Simulation summary

crystal; space group; system; theory; result
CrPt6P; P4/mmm; -; DFT (PBEsol); "D(E) averaged from about 0.2 eV below to about 0.2 eV above E_F 1.154 states/eV per atom; spin polarisation in the vicinity of the Fermi level 37.73 %; largest on-site spin moment 2.749 Bohr magnetons"
Ta5Hf3; P4/mmm; fixed Ta5Nb3 cell; DFT-LDA; D(E) averaged from about 0.2 eV below to about 0.2 eV above E_F 1.437 states/eV per atom
RhSn2; I4/mcm; -; MGGAC; D(E) averaged from about 0.2 eV below to about 0.2 eV above E_F 0.374 states/eV per atom
Zr2AuIn3; R-3m; on the lattice of Zr2AuAl3; r2SCAN meta-GGA; D(E) averaged from about 0.2 eV below to about 0.2 eV above E_F 0.379 states/eV per atom